DFT results

Within r2SCAN+rVV10, a free-standing (101) film of 8 cation layers cut from polar orthorhombic (Pca21) Hf0.5Zr0.5O2 (polar axis c, Hf and Zr in alternate planes, with 3 HCl taken up on each face per 37 Å² cell) (remark: not checked against measurements; it may have no barrier to the lower form; only metastable) is found to have a mean bond length in cation layer 7 (counted from the polarization's positive face) of 2.137 Å and a mean bond length in cation layer 8 (counted from the polarization's positive face) of 2.234 Å.